Computed values

formula	system	method	distance from W to Si (the 4th to 6th nearest Si) [Å]	stretching force constant between W and Si (the 4th to 6th nearest Si) [eV/Å²]
4H-carborundum	W_i defect, neutral defect in the 4H polytype	DFT (r2SCAN)	2.45	5.5